{"formula": "trigonal Ir-Sn compound IrSn", "sg": "#164", "xc": "SOGGA11", "electronic DOS in a window of about ±0.4 eV centered on the Fermi energy [states/eV per atom]": 0.415}
{"formula": "ScAu", "sg": "Pm-3m", "case": "(110) surface, 14.2 Å film", "xc": "DFT-r2SCAN", "E_surf [J m-2]": 1.2}